Simulation summary

Crystal & System & Theory & Remark & ¹¹⁵In NMR quadrupolar coupling parameter C_Q [MHz] \\
\hline
amorphous In-Ga-Zn-O (In:Ga:Zn = 2:3:1) & In atom (bonded to 6 O at 2.12 to 2.36 Å), quenched structure 3, no defects & LAK on r2SCAN geometries & such values missed their lab check, which had only other elements; a learned potential made the glass & 223 \\
amorphous In-Ga oxide (In:Ga = 1:2) & In atom (bonded to 6 O at 2.12 to 2.36 Å), defect-free, quenched sample 6 & r2SCAN with semicore states & such values missed their lab check, which had only other elements; a learned potential made the glass & -168 \\
amorphous In-Ga-Zn oxide (In:Ga:Zn = 3:2:1) & In atom (bonded to 5 O at 2.02 to 2.44 Å), defect-free, quenched sample 4 & r2SCAN with semicore states & such values missed their lab check, which had only other elements; a learned potential made the glass & -141 \\
amorphous ternary oxide containing indium and zinc in a mole ratio of 1 to 1 & In atom (bonded to 6 O; 3.93 Å from the defect) at an O vacancy (charge +2; the missing O was bonded to 1 In and 2 Zn; nearest metals Zn at 2.0 Å, In at 2.1 Å, Zn at 2.4 Å, Zn at 3.4 Å and Zn at 3.4 Å) & HSE06 on r2SCAN geometries & such values missed their lab check, which had only other elements; a learned potential made the glass; includes a lasting rearrangement of the glass; the sign means little, as η is near 1 & -122 \\